Crystal & Space group & System & Method & Density of states within about 0.2 eV of the Fermi level [states/eV per atom] \\
\hline
monoclinic TiWAl6 & C2/m & (010) facet, film thickness 9.5 Å & PW91 & 0.527 \\